First-principles data

We ran DFT-r2SCAN on hexagonal Ce₂In [P6₃/mmc] and found that its volume magnetization μ0M is 0.39 T and its Fermi-level spin polarization is 69 %.
When beta-Pu₂O₃ is calculated with DFT-r2SCAN, the volume magnetization μ0M is 1.56 T.
We ran r2SCAN+rVV10 on monoclinic K₃CeP₂S₈ [P2₁/c] and found that its volume magnetization μ0M is 0.032 T.
We ran DFT-r2SCAN on Ag3TcBr2F6 [C2/m] and found that its volume magnetization μ0M is 0.11 T and its Fermi-level spin polarization is 97 %.